crystal & symmetry & observed & functional & energy of formation [eV/atom] \\
\hline
stannite-type copper cadmium tin selenide & - & - & r2SCAN+rVV10 & -0.4 \\
triclinic Mo$_{2}$S$_{3}$ (molybdenum sesquisulfide) & P$\bar{1}$ & Mo2S3 (monoclinic, P21/m): formation enthalpy -406.7 kJ/mol (298 K) & r2SCAN+rVV10 & -0.9 \\